According to r2SCAN meta-GGA, triclinic MgBe2H6 in P1, #1 has a theoretical Eg of 4.49 eV.

At the r2SCAN meta-GGA level, orthorhombic EuRuGa2 in Cmcm, #63 shows a cell volume per atom of 19.7 Å3/atom.

According to r2SCAN meta-GGA, GdFeO3-type YVO3 has an E_form of -3.30 eV atom⁻¹.

According to r²SCAN+rVV10, monoclinic AsSI in C2/m, #12 has a theoretical Eg of 1.44 eV.

According to r2SCAN meta-GGA, hexagonal YbPtP in P-6m2, #187 has an E_form of -1.36 eV atom⁻¹.

According to r²SCAN+U, triclinic Rb5Ni2Au3O10 in P1, #1 has a cell volume per atom of 21.9 Å3/atom.

According to r²SCAN+U+rVV10, monoclinic V2F5 in C2/c, #15 has an E_form of -3.08 eV atom⁻¹.

According to r2SCAN meta-GGA, tetragonal Y4CuSn3 in I-42m, #121 has a net magnetization of 0.00 μB per atom.